DFT results

With GGA-PBEsol, we obtain for a Co monomer on Zr(0001) (remark: the adatom is metastable, as it's lower once it enters or rearranges the surface; functionals disagree on its spin) a shortest distance to an Zr atom at the most stable adsorption site of 2.41 angstrom, an elevation above the unadsorbed surface's outermost atom at the energetically lowest site of 1.58 angstrom and an abs(ms) of the adatom from Hirshfeld partitioning, lowest-energy adsorption site of 0.00 μB.